DFT results

Formula & System & Theory & Lowest Wiberg bond order from Hf to the ligand's carboxyl O & Highest Wiberg bond order from Hf to the ligand's carboxyl O & Lowest Wiberg bond order from Hf to hydroxide & Highest Wiberg bond order from Hf to hydroxide & Lowest Wiberg bond order from Hf to water & Highest Wiberg bond order from Hf to water \\
\hline
aqueous [Hf(C4H4O4)(OH)2(H2O)2] complex & octahedral, singlet, ligand bound by 2 carboxyl O; ligand, in any protonation state: succinate & ωB97M-V/SMD//B3LYP-D4 with no outer waters & 0.54 & 0.59 & 0.90 & 0.91 & 0.30 & 0.34 \\